Computed values

According to PET-OMat-S (machine-learned potential), Al3Ga2InN12Sc6 (P-1, triclinic) has a transverse speed of sound in a polycrystal of 4.747 km/s and an elastic Debye temperature of 714.8 K. According to SevenNet-0 (machine-learned potential), Ag3Al8Cu2Ni (Pm, monoclinic) (remark: doubtful: it relaxed to a cell whose proportions differ from the given one's by over 8%) has a transverse speed of sound in a polycrystal of 1.451 km/s and an elastic Debye temperature of 195.6 K.